Simulation summary

crystal & case & method & remark & result \\
\hline
dried amorphous SiO2, with strained, exposed Si and 1.4 free OH per nm² & reaction Ge2H6 → GeH2(GeH3)* + H* (opening one of the surface's Si-O bonds), 1.45 nm² cell & ωB97M-V//r2SCAN+rVV10 & r2SCAN+rVV10 missed its lab check on barriers; one patch of a glass that a learned potential made; the slab has a lower form & reaction barrier from the adsorbed state 0.67 eV; transition-state energy relative to the separated reactants 0.07 eV \\
alpha-gallium(III) nitride & boron substituting for gallium, charge state 0, orientational average & HSE06 (partly with r2SCAN force constants) + T-matrix and Boltzmann transport & the same calculation in r2SCAN missed its lab check; from a small supercell, whose images affect the defect strongly & lattice thermal conductivity κ$_{L}$ (300 K, 1e17 defects/cm³) 238 W m-1 K-1; κ$_{ph}$ (T = 300 K, n$_{def}$ = 1 × 10¹⁸ cm⁻³) 237 W m-1 K-1; phonon thermal conductivity at room temperature and a defect density of 1 × 10¹⁹ cm⁻³ 222 W m-1 K-1; lattice thermal conductivity κ$_{L}$ (300 K, 1e20 defects/cm³) 158 W m-1 K-1; k$_{L}$ (300 K, defect conc. 1e21 cm⁻³) 69.2 W m-1 K-1 \\
gas-phase dissociative electron attachment e⁻ + Ti(NH2)(NMe2)2 → Ti(NH2)(NMe2) + NMe2⁻ & - & ωB97M-V//ωB97X-D3(BJ) & not checked against measurements; a structure keeps a stray imaginary mode & 0 K thermochemical threshold energy 3.07 eV \\
RuOF$_{4}$* + AlH$_{2}$* → RuOF$_{3}$* + AlH$_{2}$F* on Ru(0001) & - & harmonic transition-state theory on rev-vdW-DF2 & this method missed its lab check on barriers; further bonds break past the saddle & log10 of the site-normalized backward rate constant in s⁻¹ at unit coverages, 300 °C -7.2 \\
isolated slab with 6 metal-atom layers built from bulk P42/nmc HfO$_{2}$ in the (110) orientation & hkl in the 3.6 × 3.6 × 5.2 Å cell setting, 3 H$_{2}$O/26 Å² adsorbed on each face & r2SCAN+rVV10 & this method missed its lab check & surface energy σ (mean of both faces, relative to the crystal and free H2O at 0 K) -0.64 J m-2 \\
Hf$_{2}$Si$_{2}$O$_{5}$N$_{2}$ glass & reaction Si-O + H2O → Si-OH + H-O of one molecule with one Si-O bond, at a typical Si–O–Si linkage of 171°, breaking bond 1.59 Å, target Si bonded to 3 O and 1 N, leaving O to 2 Si & PBE0-D3(BJ) on r2SCAN+rVV10 geometries & a learned potential made the glass; the highest of 2 saddles; the attacked bond doesn't fully break; a higher saddle may lie on the way & theoretical band gap E$_{g}$ at Γ for the transition structure 4.90 eV \\
one W atom on free-standing monolayer h-BN with a 21.8° tilt boundary of pentagons and heptagons, with N-N bonds & - & HSE06+rVV10 on r2SCAN+rVV10 geometries & the same calculation in r2SCAN+rVV10 missed its lab check; the highest hop lies on one face, not in the crossing & energy at the top of the pass-through barrier, relative to the atom far from the sheet 0.63 eV; energy at the top of the pass-through path measured from the adatom state on the pristine monolayer 0.96 eV \\
a-Si$_{3}$N$_{4}$ surface (4.3 NH$_{2}$ nm⁻², 4.3 NH nm⁻²) & band of the N-H stretch of hydrogen-bonded NH bonded to two Si (2 modes per cell), supercell cross-section 1.2 nm² & rev-vdW-DF2 & such values missed their lab check in r2SCAN+rVV10; one small patch, and a learned potential made the glass & intensity-weighted ⟨ν̃_harm⟩ 3318 cm⁻¹ \\